DFT-HSE06 run on Y2C electride (R-3m) (remark: without LO-TO splitting) finished: top zone-centre optical mode = 400 cm-1
DFT (LDA) run on ordered AlP0.8Sb0.2 (I-4) finished: calculated electronic band gap = 1.30 eV